Calculated properties

Formula; Space group; System; Functional; Result; lab value
rhombohedral WNb₂Ba₄O₁₂; R3m; -; Meep, on r2SCAN with the gap of HSE06; efficiency η of a metalens zone (λ = 532 nm) 38.4 %; -
tetragonal Co₄Nb₄Si₇; I4/mmm; (211) facet, nonmagnetic calculation; DFT (r2SCAN); work function φ 4.49 eV; -
rhombohedral TaHf₃C₄; R-3m; -; DFT (r2SCAN); formation enthalpy -1.01 eV per atom; -
rhombohedral FeLa₂LiO₆; R-3; -; HSE06, on the structure from r2SCAN; ε∞ 5.60; -
hexagonal Al₃FeY₃Si₂; P-62m; -; DFT (r2SCAN); "largest local moment 2.17 μB; saturation magnetization 0.00 T; Fermi-level spin polarization magnitude 0.00 %; FM stabilisation energy against the most favourable competing order -225 meV per magnetic atom"; -
orthorhombic Sn₃TiO₈; Cmmm; -; Boltzmann equation in r2SCAN; "ratio of coherence conductivity κc to total lattice thermal conductivity κL at 300 K (BTE with the r2SCAN functional) 1.73 %; lattice thermal conductivity anisotropy ratio κ_max/κ_min at 300 K (BTE, r2SCAN) 1.49; smallest principal value of the lattice thermal conductivity tensor at 300 K from the Boltzmann transport equation with r²SCAN 18.81 W/m·K; mean relative spectral width of the phonon modes at 300 K from Boltzmann transport theory at the r²SCAN level 1.30 %; mean phonon thermal conductivity at 300 K calculated with the r2SCAN functional 22.9 W/m·K"; -
zinc metagermanate ilmenite; -; -; DFT (r2SCAN); "κph,a (300 K, r2SCAN BTE) 10.66 W/m·K; BTE-calculated b-direction phonon thermal conductivity κph at 300 K in r2SCAN 10.66 W/m·K; r2SCAN BTE lattice thermal conductivity along c at 300 K 7.15 W/m·K; phonon mean free path at 50% cumulative lattice thermal conductivity at 300 K (BTE, r2SCAN) 43.8 nm; isotropic average of the lattice thermal conductivity tensor at 300 K without isotopic disorder (phonon Boltzmann equation, r2SCAN meta-GGA) 9.66 W/m·K; four-phonon contribution to the total scattering rate of heat-carrying phonons at 300 K (BTE, r2SCAN) 10.4 %"; -
Cu2CdGeTe2Se2; Fmm2; -; r2SCAN+rVV10; "calculated density 5.92 g/cc; formation energy with respect to competing phases 30 meV per atom; cohesion energy 3.28 eV per atom"; -
orthorhombic InZnON; Pca2₁; -; evGW0; computed energy band gap 1.38 eV; -
monoclinic Al₂Si₂O₇; C2/c; -; HSE06, without spin-orbit coupling; computed bandgap of the photodiode absorber 7.25 eV; -
trigonal Cd₃TeSe₂; P3m1; -; r2SCAN+rVV10; cell volume per atom 30.4 A^3/atom; -
triclinic V₃Fe₂CuO₁₂; P-1; -; r2SCAN+U; bulk modulus K 78 GPa; -
niobium tin carbide MAX phase; -; -; DFT (r2SCAN); "calculated density 8.26 g/cc; formation energy with respect to competing phases -34 meV per atom; cohesion energy 6.42 eV per atom; DOS at the Fermi level 0.41 per eV per atom"; density 8.4 g/cm³ (theoretical density from lattice parameters)
rhombohedral InBi₃Se₆; R3m; -; HSE06+D3; formation enthalpy -0.47 eV per atom; -
hexagonal TlMgCa; P-62m; -; DFT (r2SCAN); "calculated density 5.51 g/cc; formation energy with respect to competing phases -33 meV per atom; cohesion energy 2.35 eV per atom; DOS at the Fermi level 0.47 per eV per atom"; -
rhombohedral manganese titanate (MnTiO₃); R3c; -; Boltzmann equation in r2SCAN+U; "off-diagonal share of the phonon thermal conductivity at 300 K in an r2SCAN+U BTE calculation 7.00 %; r2SCAN+U BTE mode-averaged phonon linewidth normalized by frequency at 300 K 2.30 %"; -